{"formula": "O-terminated TiN(111) with 1 ML O on the sites of the next N layer and H on 1/3 of the O atoms", "case": "tetrakis(ethylmethylamido)hafnium adsorbed, 1.62 nm² of surface per supercell", "xc": "rev-vdW-DF2//r²SCAN+rVV10", "remark": "not checked against measurements", "molecular adsorption energy (negative if bound) [eV]": -1.06}
{"formula": "non-crystalline SiO₂ with 4.1 surface OH groups per square nanometer", "case": "reaction O-H* + Hf(NMe2)4 → O-Hf(NMe2)3* + HNMe2 (Hf(NMe2)4 = tetrakis(dimethylamido)hafnium) at a full inhibitor layer of octylphosphonic acid (bound by OctPO3H2 + OH* → PC8H18O3* + H2O; 4.1 per nm²), less one molecule per cell,, 1.45 nm² surface unit cell, gas-phase pressure of 10 Pa", "xc": "transition-state theory on HSE06-D3(BJ)//r²SCAN+rVV10", "remark": "not checked against measurements; an unconfirmed saddle; one patch of a glass that a learned potential made; the reference layer relaxed to a lower form; the separated products may be too high; the slab has a lower form; with estimated vibrations", "log10 of the net rate per site in s⁻¹, ignoring competing reactions (150 °C)": -11.4, "log10 of the net rate per site in s⁻¹, ignoring competing reactions (250 °C)": -9.8, "log10 of the net rate per site in s⁻¹, ignoring competing reactions (350 °C)": -8.7}
{"formula": "amorphous HfO2 with 6.7 OH per nm²", "case": "reaction O-H* + Hf(OiPr)4 → O-Hf(OiPr)3* + iPrOH (Hf(OiPr)4 = tetraisopropoxohafnium) at a full inhibitor layer of aniline (bound by aniline + OH* → C6H6N* + H2O; 4.2 per nm²), less one molecule per cell,, 1.19 nm² cell, gas at 10 Pa", "xc": "transition-state theory on optB88-vdW//r²SCAN+rVV10", "remark": "not checked against measurements; crowded by its periodic images; from a constrained structure, not a true saddle; one patch of a glass that a learned potential made; the true top may be higher; with estimated vibrations", "log10 of the rate constant of the reaction from the adsorbed state in s⁻¹ (250 °C)": 2.1}
{"formula": "clean Cu(111)", "case": "reaction HfCl4 → HfCl3* + Cl* at a full inhibitor layer of butylsilane (bound by SiH3(nBu) → SiC4H11* + ½ H2; 6.1 per nm²), 1.48 nm² of surface per supercell", "xc": "r²SCAN+rVV10", "remark": "not checked against measurements; a surface atom is drawn up, over an unknown barrier; from a constrained structure, not a true saddle", "transition-state energy (relative to the separated reactants) [eV]": 4.68, "activation barrier (from the adsorbed state) [eV]": 4.98, "shift of the transition-state energy by the inhibitor (inhibited less uninhibited surface, each at its best site) [eV]": 5.79}
{"formula": "Si₀.₅Ge₀.₅(100)-(2×1) with the dangling bond of each dimer atom saturated by one H", "case": "reaction MoOCl4 → MoCl4* + O*, 1.22 nm² surface unit cell, gas-phase pressure of 10 Pa", "xc": "transition-state theory on r²SCAN+rVV10", "remark": "this method missed its lab check on sticking probabilities; a higher saddle may lie on the way; one random arrangement of the alloy; other bonds change too; with estimated vibrations", "log10 of the reverse rate constant in s⁻¹ (250 °C)": -2.5}
{"formula": "clean Ru(0001)", "case": "bis(cyclopentadienyl)cobalt adsorbed on a full inhibitor layer of aniline (bound by aniline → C6H6N* + ½ H2; 1.9 per nm²), 1.57 nm² of surface per supercell", "xc": "transition-state theory on rev-vdW-DF2//r²SCAN+rVV10", "remark": "not checked against measurements; with estimated vibrations", "Arrhenius activation energy of molecular desorption (250 °C) [eV]": 0.85, "log10 of the rate constant of molecular desorption in s⁻¹ (150 °C)": 6.3, "log10 of the rate constant of molecular desorption in s⁻¹ (250 °C)": 8.3, "log10 of the rate constant of molecular desorption in s⁻¹ (350 °C)": 9.6}
{"formula": "amorphous Si3N4 with 4.3 NH2 and 4.3 NH per nm², carrying the product of RuCpEt(CO)2 → RuC9H10O2* (with new covalent bonds)", "case": "reaction Ru(C5H5)Et(CO)2* + H2 → RuH(C5H5)(CO)2* + C2H6, 1.16 nm² surface unit cell, gas-phase pressure of 10 Pa", "xc": "transition-state theory on rev-vdW-DF2//r²SCAN+rVV10", "remark": "not checked against measurements; a higher saddle may lie on the way; an approximate top, which may be no true saddle; its edge-sharing tetrahedra may be unusually reactive; one patch of a glass that a learned potential made; the adsorbed and transition states count from slightly different forms of the surface; the reference surface relaxed to a lower form; the slab has a lower form; with estimated vibrations", "log10 of the rate constant of the reaction from the adsorbed state in s⁻¹ (250 °C)": -7.3}
{"formula": "bare W(110)", "case": "reaction [C4H9S]* + Mo(MeCp)(CO)2(NO) → MeCp* + [C4H9S]Mo(CO)2(NO) (Mo(MeCp)(CO)2(NO) = dicarbonyl(methylcyclopentadienyl)(nitrosyl)molybdenum) at a full inhibitor layer of butanethiol (bound by BuSH → C4H9S* + ½ H2; 6.1 per nm²), 1.48 nm² cell, gas at 10 Pa", "xc": "transition-state theory on optB88-vdW//r²SCAN+rVV10", "remark": "not checked against measurements; a structure isn't fully relaxed; an inhibitor lifts off the surface, over an unknown barrier; from a constrained structure, not a true saddle; includes a rearrangement of the surface; other bonds change too; the final products' energy is unknown; the top may be a constrained point on the way into the layer; with estimated vibrations", "log10 of the net rate per site in s⁻¹, ignoring competing reactions (150 °C)": -61.9, "log10 of the net rate per site in s⁻¹, ignoring competing reactions (250 °C)": -51.1, "log10 of the net rate per site in s⁻¹, ignoring competing reactions (350 °C)": -43.7}